## Mg₃PtPd₂ [P4/mmm]
PBEsol results
K0: 115 GPa

## NaScAg2Cl6 [R3]
PBEsol results
K0: 34 GPa